DFT results

r²SCAN gives Zr8NbBi2 (space group C2/m) a Bi NQCC (absolute value) of 102 MHz and a highest NQR transition frequency for Bi of 16.6 MHz.